Computed values

## BaSrCdF6 in Imm2
PBEsol results
lowest zone-center optical phonon frequency (negative if imaginary): 72.32 1/cm
⟨ε_∞⟩: 2.531
isotropically averaged refractive index n(λ → ∞): 1.591

## MgCu5 in #65
PBEsol results
D(E) averaged from about 0.2 eV below to about 0.2 eV above E_F: 0.311 states/eV per atom
G_H: 49.02 GPa
Young's modulus (Voigt–Reuss–Hill average): 130.4 GPa
Poisson's ratio ν_H in the Hill approximation: 0.330
polycrystalline longitudinal sound velocity: 5.008 km s⁻¹
transverse elastic wave velocity in the polycrystal: 2.521 km s⁻¹

## MgGa2Te3Se in #1
RS-DDH results
computed electronic band gap: 2.31 eV

## lanthanum lutetium oxide in #187
HSE06 results
conduction-band effective mass: 0.51 mₑ